Computed values

compound	symmetry	case	method	energy of substitution [eV]
tetragonal Cu4MgCa2	I4/mcm	scandium at the magnesium position, sublattice concentration 1/4	SevenNet-0 (machine-learned potential)	-0.13
Sr2Cu3InSn4	C222	Ca substituting for Sr, 1 in 6	PBEsol	0.26